Calculated properties

Formula  Space group  Theory  Remark  Maximum zone-center phonon frequency (no LO-TO splitting) [1/cm]
GaIrTaLi  F-43m, #216  DFT (PBEsol)  without LO-TO splitting  434
LiAgRh4  Pmmm, #47  r2SCAN meta-GGA  without LO-TO splitting  524